DFT results

compound & space group & functional & remark & result \\
\hline
CrAsS & Pca2_1 & r²SCAN shifted to the HSE06 gap & - & refractive index along the a axis at 589 nm 4.36; n_b(589 nm) 4.32; refractive index n_c at 589 nm 4.36 \\
C8H11N3O4 & P2_1 & r²SCAN+rVV10 & - & slope of E_g versus pressure -116 meV/GPa; calculated hydrostatic deformation potential of the gap (dE_g/dlnV) 2.48 eV; calculated rate of change of the minimum vertical gap with the natural logarithm of volume 0.45 eV; bulk modulus B 21.5 GPa \\
Mo4WMg5Sr10O30 & P-1 & r²SCAN shifted to the HSE06 gap & - & photon energy at which the direct absorption coefficient reaches 1 μm⁻¹ 3.84 eV; calculated optical absorption onset relative to E_g 0.25 eV; photon energy at which the direct absorption coefficient reaches 10 μm⁻¹ 4.20 eV; α_dir(589 nm) 0.00 per μm; ideal PCE at 0.5 μm absorber thickness (direct transitions only) 0.3 % \\
GaRuVTa & F-43m & DFT (r2SCAN) & - & plasma frequency 1.33 eV; square root of the mean-square Fermi velocity 3.05 ×10⁵ m/s; ρ_0λ product 87.8 ×10⁻¹⁶ Ω m²; spin polarisation of the current 2 % \\
Ga3IrLa3Si2 & P-62m & DFT (r2SCAN) & - & abs(C_Q) for Ga 39.5 MHz; highest Ga NQR frequency 19.9 MHz; zz component of the Si electric-field-gradient tensor in its principal axis system -5.53 ×10²¹ V/m²; (V_xx − V_yy)/V_zz at the Si site 0.00 \\
LiAcS2O8 & P-3m1 & DFT (r2SCAN) & - & enthalpy of formation -2.27 eV per atom \\
ErCu4Au & F-43m & DFT (r2SCAN) & metallic, and in good metals electrons carry most of the heat & Pugh ratio (K/G) 2.93; speed of sound (longitudinal) 4.09 km s⁻¹; transverse acoustic velocity 1.98 km s⁻¹; average speed of sound 2.22 km s⁻¹; Θ_D 272 K; minimal lattice thermal conductivity (k_min) 0.76 W/mK \\
Ni5Co & Cmmm & DFT (r2SCAN) & - & 44 component of the elastic stiffness tensor in Voigt notation 156 GPa; 55 component of the elastic stiffness tensor in Voigt notation 153 GPa; 66 component of the elastic stiffness tensor in Voigt notation 148 GPa \\
Au6ZrSc2 & C2/m & DFT (r2SCAN) & - & interband ε_2 at 3 eV 12; interband ε_2 at 5 eV 13 \\
spinel Sc2MnSe4 & - & DFT (r2SCAN) & - & zz component of the Mn electric-field-gradient tensor in its principal axis system 0.009 ×10²¹ V/m²; (V_xx − V_yy)/V_zz at the Mn site 0.08; abs(C_Q) for Mn 0.072 MHz; highest Mn NQR frequency 0.021 MHz; zz component of the Sc electric-field-gradient tensor in its principal axis system 0.33 ×10²¹ V/m²; (V_xx − V_yy)/V_zz at the Sc site 0.01 \\
GaCdNd & P-62m & DFT (r2SCAN) & - & NN Cd–Ga separation 2.84 Å; NN Nd–Ga separation 3.11 Å \\
Ba3B2S6 & C2/m & r²SCAN+rVV10 shifted to the HSE06 gap & - & photon energy at which the direct absorption coefficient reaches 1 μm⁻¹ 3.37 eV; calculated optical absorption onset relative to E_g 0.18 eV; photon energy at which the direct absorption coefficient reaches 10 μm⁻¹ 3.90 eV; α_dir(589 nm) 0.00 per μm; ideal PCE at 0.5 μm absorber thickness (direct transitions only) 1.7 % \\
MgPtP & Pmc21 & DFT (r2SCAN) & - & absorption cross section per unit volume of a small sphere in water from 400 to 700 nm 8.5 μm²/μm³; absorption cross section per unit volume of a small sphere in water from 700 to 1350 nm 6.2 μm²/μm³ \\
BiCd2Rb2As & P4mm & r²SCAN+rVV10 & - & atomic volume 32.0 Å³/atom \\
SrV2O6 & Pnma & DFT (r2SCAN) & - & zz component of the Sr electric-field-gradient tensor in its principal axis system -4.19 ×10²¹ V/m²; (V_xx − V_yy)/V_zz at the Sr site 0.50; abs(C_Q) for Sr 30.9 MHz; highest Sr NQR frequency 5.05 MHz \\
WO5As & C2/c & r²SCAN+U shifted to the HSE06 gap & - & calculated optical absorption onset relative to E_g 0.34 eV; photon energy at which the direct absorption coefficient reaches 10 μm⁻¹ 3.83 eV; α_dir(589 nm) 1.5 per μm; ideal PCE at 0.5 μm absorber thickness (direct transitions only) 19.0 % \\
ZrGeSe3S & Cmc2_1 & hybrid DFT (HSE06) & - & calculated bandgap 1.27 eV \\
Sn3Pd4ScBa2 & P-4m2 & DFT (r2SCAN) & - & wavelength of the reflectance dip 420 nm; reflectivity at the bottom of the spectral dip 34 % \\
CrCo5O12 & P-1 & r²SCAN+U+rVV10 & - & modulus of rigidity (G) 43.5 GPa; elastic modulus 110 GPa; Poisson coefficient 0.27; volumetric mass density 4.98 g/cm³; bulk modulus B 45.8 GPa; universal anisotropic index 11 \\
TaCu2RbTe4 & Ama2 & hybrid DFT (HSE06) & - & calculated bandgap 1.78 eV \\
Pt6Rh2W & P4_2/mnm & DFT (r2SCAN) & - & NN Rh–Pt separation 2.66 Å; NN W–Rh separation 2.69 Å; NN W–Pt separation 2.71 Å \\
Cu2TiS3 & Cc & r²SCAN shifted to the HSE06 gap & - & static refractive index n(0) 3.33; electronic part of the relative permittivity (ε_el) 11.1; n(589 nm) 4.78; double refraction at long wavelengths 0.314; double refraction for 589 nm light 0.937; photon energy at which the direct absorption coefficient reaches 1 μm⁻¹ 1.54 eV \\
Zn2Pd5La5 & C2/m & DFT (r2SCAN) & - & ρ × λ (worst axis) 38.5 ×10⁻¹⁶ Ω m² \\
V2CeSrO8 & I-4m2 & r²SCAN shifted to the HSE06 gap & - & static refractive index n(0) 2.14; electronic part of the relative permittivity (ε_el) 4.56; n(589 nm) 2.26; double refraction at long wavelengths 0.202; double refraction for 589 nm light 0.229; ν_d 9.5 \\